{"compound": "bare monoclinic ZrO2(-111)", "system": "surface Zr atom (bonded to 6 O, and to I of the adsorbate; 1.3 Å below the adsorbate-free surface's top heavy atom) beside reacted HI (split into I (on Zr) and H (on O)), coverage 0.75 per nm²", "method": "HSE06 ΔSCF on r2SCAN+rVV10 geometries", "remark": "its lab check passed, but had no case like this; its calibration, in a metal, may not carry over; other products may be lower; less sure for a transition metal in a compound", "Zr 3d5/2 BE (vs. E_vac of the adsorbate-free surface, one-point calibration to experiment) [eV]": 186.70}